formula	symmetry	case	theory	adsorption energy of the undissociated NH3 molecule with the r²SCAN meta-GGA [eV]
(001)-oriented ZnMnSnO4 surface	P4122	-	DFT-r2SCAN	-0.62
(100)-oriented perovskite PrTiO3 surface	-	-	DFT-r2SCAN	-0.99
(010)-oriented ScCu14Al surface	Pmm2	-	DFT-r2SCAN	-1.33
(0001)-oriented Sc2MgMn2Ni2Cu2Sb5 surface	R3m	-	DFT-r2SCAN	-0.92
Li4SrO	P4/nmm	(110) surface	DFT-r2SCAN	-0.63
(10-12)-oriented Eu2HfN3 surface	P-3m1	-	DFT-r2SCAN	-0.64
(10-14)-oriented ScZrBi2 surface	R-3m	-	DFT-r2SCAN	-1.07
(10-1)-oriented Nd5CSe4 surface	C2/m	-	DFT-r2SCAN	-0.88
(001)-oriented Ti4TaC5 surface	I4/m	-	DFT-r2SCAN	-0.89
ZnTiN2	Pna21	(100) surface	DFT-r2SCAN	-1.70
YSiO	R-3m	(10-14) surface	DFT-r2SCAN	-0.98
(110)-oriented Ca2HgGa surface	Fm-3m	-	DFT-r2SCAN	-0.77
MgTiVO4	P4122	(001) surface	DFT-r2SCAN	-1.26
(100)-oriented UHf3C4 surface	Pm-3m	-	DFT-r2SCAN	-0.71
Y5GaTe4	C2/c	(10-1) surface	DFT-r2SCAN	-1.08
(001)-oriented YNi4Si surface	Cmmm	-	DFT-r2SCAN	-0.94
(101)-oriented TiCu6Ga6 surface	Immm	-	DFT-r2SCAN	-1.17
(111)-oriented La2CoCuGe2N2 surface	P-4m2	-	DFT-r2SCAN	-0.82
(211)-oriented Nd5NSe4 surface	P21/m	-	DFT-r2SCAN	-0.83
(101)-oriented ordered Ba2Ge0.5Si0.5 surface	P4/mmm	-	DFT-r2SCAN	-0.57
(10-1)-oriented Y4GaTe3 surface	P2/c	-	DFT-r2SCAN	-1.09
(010)-oriented Al23VTe14S22 surface	P1	-	DFT-r2SCAN	-1.92
(11-20)-oriented Ba3GeO4 surface	R3m	-	DFT-r2SCAN	-0.51
(001)-oriented Mo24Se31 surface	P-1	-	DFT-r2SCAN	-1.31